Calculated properties

Compound; Space group; Case; measured; Theory; Remark; Result
zinc-blende ZnSe; -; N-on-Se substitution (NSe); ZnSe (F-43m): defect level above the valence band = 110 meV, or 0.11 eV (for N, shallow acceptor), defect level above the valence band = 90 meV (for N, acceptor, approximate); HSE06 + a hydrogenic model with r2SCAN's band mass; "the host's gap may be too narrow; not checked against measurements"; "transition level above valence band (0/-1) 0.11 eV; transition level below conduction band (0/-1) 2.31 eV"
monoclinic HfO2; P2_1/c; Mo-on-Hf substitution (MoHf); -; r2SCAN with HSE06 band edges; "less sure for a partly filled d or f shell; a charge may not be stable; the host's gap may be too narrow"; "transition level above valence band (-1/-4) 5.50 eV; transition level below conduction band (-1/-4) 0.18 eV"
Sn_S defect in a free-standing 2H-MoS2 monolayer; -; -; -; HSE06; such values missed their lab check; "transition level above valence band (+2/+1) -0.47 eV; transition level below conduction band (+2/+1) 2.70 eV; transition level relative to the vacuum level (+2/+1) -6.85 eV; transition level above valence band (+1/0) 0.38 eV; transition level below conduction band (+1/0) 1.84 eV; transition level relative to the vacuum level (+1/0) -5.99 eV"
cubic Y2O3; -; interstitial Cu (Cu(i)); -; HSE06; "a lower state may be missing; the guest may have taken a host atom's site; the carriers may be the host's own; less sure for a partly filled d or f shell; the host's gap may be too narrow; this method missed its lab check"; "transition level above valence band (+1/-1) 4.61 eV; transition level below conduction band (+1/-1) 1.05 eV"
Ir_Pd in a penta-PdSe2 single layer without substrate; -; -; -; r2SCAN+rVV10+SOC; such values missed their lab check; "transition level above valence band (+1/0) -0.35 eV; transition level below conduction band (+1/0) 1.95 eV; transition level relative to the vacuum level (+1/0) -5.95 eV; transition level above valence band (0/-1) 1.05 eV; transition level below conduction band (0/-1) 0.56 eV; transition level relative to the vacuum level (0/-1) -4.56 eV"
monoclinic YAl3N4; Cm; interstitial Co (Co(i)), an ordered alloy; -; HSE06; "a lower state may be missing; less sure for a partly filled d or f shell; a charge may not be stable; the host's gap may be too narrow; this method missed its lab check"; "transition level above valence band (0/-1) 3.65 eV; transition level below conduction band (0/-1) 0.09 eV"
an adatom of Sb on free-standing monolayer 1T-PtS2; -; -; -; HSE06; such values missed their lab check; "transition level above valence band (+1/0) 0.94 eV; transition level below conduction band (+1/0) 1.75 eV; transition level relative to the vacuum level (+1/0) -6.08 eV; transition level above valence band (0/-1) 1.60 eV; transition level below conduction band (0/-1) 1.09 eV; transition level relative to the vacuum level (0/-1) -5.42 eV"
HfSiO4; I41/amd; interstitial C; -; HSE06; "a lower state may be missing; the host's gap may be too narrow; this method missed its lab check"; "transition level above valence band (-1/-2) 4.73 eV; transition level below conduction band (-1/-2) 2.48 eV"
rhombohedral Pb2ZrTiO6; R3m; interstitial As (As(i)); -; HSE06; "a lower state may be missing; a charge may not be stable; the host's gap is unsure; this method missed its lab check"; "transition level above valence band (+3/+2) 2.40 eV; transition level below conduction band (+3/+2) 1.53 eV; transition level above valence band (+2/+1) 2.54 eV; transition level below conduction band (+2/+1) 1.39 eV"
wurtzite ZnO; -; Pb-on-Zn substitution (PbZn); -; HSE06; "spin-orbit coupling matters here, and is left out; the host's gap may be too narrow"; "transition level above valence band (+2/+1) 1.08 eV; transition level below conduction band (+2/+1) 1.47 eV; transition level above valence band (+1/0) 1.51 eV; transition level below conduction band (+1/0) 1.03 eV"
Zn-for-Sn substitution in a freestanding 1T-phase SnS2 monolayer; -; -; -; rev-vdW-DF2; such values missed their lab check; "transition level above valence band (0/-2) 1.49 eV; transition level below conduction band (0/-2) 0.00 eV; transition level relative to the vacuum level (0/-2) -5.46 eV"
wurtzite AlN; P63mc; O on N's site next to a vacancy of Al, in its lowest form at each charge; -; r2SCAN; not checked against measurements; "transition level above valence band (-1/-2) 1.94 eV; pressure coefficient of the transition level's height above the valence band (-1/-2) 6 meV/GPa; pressure coefficient of the transition level's depth below the conduction band (-1/-2) 36 meV/GPa"
beta-Ga2O3; -; Ag-on-Ga substitution (AgGa), in its lowest form at each charge; -; r2SCAN; not checked against measurements; "transition level above valence band (+1/0) 0.49 eV; pressure coefficient of the transition level's height above the valence band (+1/0) 15 meV/GPa; pressure coefficient of the transition level's depth below the conduction band (+1/0) 30 meV/GPa"
single F atom adsorbed on the Se side of free-standing 2H Janus MoSSe monolayer; -; -; -; r2SCAN+rVV10+SOC; such values missed their lab check; "transition level above valence band (+1/0) 0.01 eV; transition level below conduction band (+1/0) 1.59 eV; transition level relative to the vacuum level (+1/0) -5.81 eV; transition level above valence band (0/-1) 0.58 eV; transition level below conduction band (0/-1) 1.02 eV; transition level relative to the vacuum level (0/-1) -5.24 eV"
zircon (ZrSiO4); -; interstitial W (W(i)); -; r2SCAN with HSE06 band edges; "a lower state may be missing; spin-orbit coupling matters here, and is left out; less sure for a partly filled d or f shell; an unsure finite-size correction; the host's gap may be too narrow"; "transition level above valence band (+6/+5) 1.34 eV; transition level below conduction band (+6/+5) 5.10 eV; transition level above valence band (+5/+3) 2.57 eV; transition level below conduction band (+5/+3) 3.88 eV; transition level above valence band (+3/+2) 3.04 eV; transition level below conduction band (+3/+2) 3.41 eV"
monoclinic Al7BN8; Cm; C-on-B substitution (CB), an ordered alloy; -; r2SCAN with HSE06 band edges; "the host's gap may be too narrow; this method missed its lab check"; "transition level above valence band (+1/0) 3.10 eV; transition level below conduction band (+1/0) 1.99 eV; transition level above valence band (0/-1) 4.01 eV; transition level below conduction band (0/-1) 1.07 eV"